Calculated properties

Task: estimate the r2SCAN meta-GGA result for Rh4GaGe3 [R3].
Answer: mean Bader effective charge QB of Rh -0.46 e, mean Bader effective charge QB of Ga 0.62 e and mean Bader effective charge QB of Ge 0.41 e

Q: What does r2SCAN+U give for VSe2O6 [P4cc]?
A: The mean Bader effective charge QB of V is 2.19 e, the mean Bader effective charge QB of Se is 2.12 e and the mean Bader effective charge QB of O is -1.07 e.

Q: What does r2SCAN meta-GGA give for YMnRuP2 [I-4m2]?
A: The mean Bader effective charge QB of Y is 1.70 e, the mean Bader effective charge QB of Mn is 0.68 e, the mean Bader effective charge QB of Ru is -0.47 e and the mean Bader effective charge QB of P is -0.95 e.

Task: estimate the r2SCAN meta-GGA result for Al5P3Se3 [Pmm2].
Answer: mean Bader effective charge QB of Al 2.20 e, mean Bader effective charge QB of P -2.19 e and mean Bader effective charge QB of Se -1.47 e

Q: What does r2SCAN meta-GGA give for Mo5B3 [I4/mcm]?
A: The mean Bader effective charge QB of Mo is 0.60 e and the mean Bader effective charge QB of B is -1.00 e.

Q: What does r2SCAN+rVV10 give for MgAl2Se4 [R-3m]?
A: The mean Bader effective charge QB of Mg is 1.68 e, the mean Bader effective charge QB of Al is 2.21 e and the mean Bader effective charge QB of Se is -1.52 e.

Task: estimate the r2SCAN meta-GGA result for BaAgAu2Si [P4/mmm].
Answer: mean Bader effective charge QB of Ba 1.39 e, mean Bader effective charge QB of Ag -0.31 e, mean Bader effective charge QB of Au -0.87 e and mean Bader effective charge QB of Si 0.66 e

Task: estimate the r2SCAN meta-GGA result for LaY2ScIn4 [R-3m].
Answer: mean Bader effective charge QB of La 1.10 e, mean Bader effective charge QB of Y 1.42 e, mean Bader effective charge QB of Sc 1.33 e and mean Bader effective charge QB of In -1.32 e